## bare Cu(111), bis(ethylcyclopentadienyl)ruthenium adsorbed on a full inhibitor layer of pivalic acid (bound by tBuCOOH → C5H9O2* + ½ H2; 3.4 per nm²), less one molecule per cell,, 1.48 nm² cell
r2SCAN+rVV10 results
remark: the inhibitors move aside, over an unknown barrier
nearest-neighbor distance from the molecule's C to surface Cu: 2.71 Å
h(Ru) of the precursor above the uppermost heavy atom of the unperturbed layer: -0.1 Å
Q_Bader(adsorbate): 0.03 e